Calculated properties

## bixbyite In2O3 [Ia-3], interstitial F
r²SCAN results
shortest F–In bond length, q = 0: 2.13 angstrom
shortest F–In bond length, q = -1: 2.24 angstrom